At the MACE-MPA-0 (machine-learned potential) level, RhIr3O8 (P2/m) shows a lowest zone-centre optic mode frequency (negative when imaginary) of 98.74 1/cm.

According to SevenNet-0 (machine-learned potential), Fe2CoNi5 (Pmmm) has a lowest zone-centre optic mode frequency (negative when imaginary) of 127.0 1/cm.

In the lab, unstrained GaP (F-43m) shows a refractive index of 3.45 (300 K). In the lab, unstrained GaP (zincblende, F-43m) shows an electronic permittivity of 9.11 (300 K, derived from refractive index data). At the DFT (r2SCAN) level, 2H-gallium phosphide (-1.5% biaxial strain in the (0001) plane) shows a lowest zone-centre optic mode frequency (negative when imaginary) of 81.43 1/cm, a direction-averaged optical dielectric constant of 9.123, a zero-frequency electronic refractive index (directional average) of 3.021 and an optical birefringence (extraordinary minus ordinary) of 0.106.

According to DFT (PBEsol), Nb2TiRe (P2/m) has a lowest zone-centre optic mode frequency (negative when imaginary) of 147.3 1/cm.

At the PET-OMat-S (machine-learned potential) level, ZrVN2 (P4/mmm) shows a lowest zone-centre optic mode frequency (negative when imaginary) of 143.6 1/cm.

According to MACE-MPA-0 (machine-learned potential), TiSnTe (P3m1) has a lowest zone-centre optic mode frequency (negative when imaginary) of 50.90 1/cm.

According to MACE-MPA-0 (machine-learned potential), W3MoO12 (P4) (-0.75% biaxial strain in the (001) plane) has a lowest zone-centre optic mode frequency (negative when imaginary) of -74.70 1/cm.

At the PET-OMat-S (machine-learned potential) level, Ge2SSe (R-3m) shows a lowest zone-centre optic mode frequency (negative when imaginary) of -116.8 1/cm.

At the DFT (PBEsol) level, Mg3ZnO4 (P4/mmm) (at 10 GPa) shows a lowest zone-centre optic mode frequency (negative when imaginary) of 152.0 1/cm and a direction-averaged optical dielectric constant of 3.569.

At the DFT (PBE) level, silicon-III (at 1.5 GPa) shows a lowest zone-centre optic mode frequency (negative when imaginary) of 154.5 1/cm.

According to DFT (PBE), sulfur (S) (P3221) has a lowest zone-centre optic mode frequency (negative when imaginary) of 47.88 1/cm.

At the DFT (PBEsol) level, chalcopyrite BeGeP2 (-1.5% uniaxial strain along [001]) shows a lowest zone-centre optic mode frequency (negative when imaginary) of 129.9 1/cm.